Computed values

α-cristobalite SiO2(101) surface with 4.9 single silanol groups per nm², Cl atom (in CH3Cl2HfO; bonded to Hf; Cl-Hf 2.39 Å) of the adsorbed product of the step O-HfCl3* + MeOH → O-HfCl2(OMe)* + HCl (earlier: HfCl4 binds at O-H and loses Cl as HCl), surface concentration Γ = 0.61 nm⁻² by HSE06 ΔSCF on r2SCAN+rVV10 geometries (remark: its lab check passed, but had no case like this; the product may have lower forms) -> Cl 2p3/2 core-electron binding energy (CEBE) from the adsorbate-free substrate's vacuum level on a scale anchored to one measured line 204.83 eV
bare (0001)-oriented ruthenium surface, Cl atom (bonded to Si, and to Ru of the surface; one of 3 alike) of intact adsorbed SiCl4, surface concentration Γ = 0.99 nm⁻² by r2SCAN ΔSCF on r2SCAN+rVV10 geometries (remark: its lab check passed, but had no case like this; at best metastable, as a reacted form is lower) -> Cl 2p3/2 core-electron binding energy (CEBE) from EF on a scale anchored to one measured line 200.74 eV
amorphous Al2O3 bearing 7.2 OH groups per square nanometer, Cl atom (bonded to Si; Cl-Si 2.08 Å) of intact adsorbed SiMeCl3, surface concentration Γ = 0.90 nm⁻² by r2SCAN ΔSCF on r2SCAN+rVV10 geometries (remark: its lab check passed, but had no case like this; one small patch, and a learned potential made the glass; the surface is metastable, as it has a lower form; at best metastable, as a reacted form is lower; a bond of the surface opens) -> Cl 2p3/2 core-electron binding energy (CEBE) from the adsorbate-free substrate's vacuum level on a scale anchored to one measured line 204.55 eV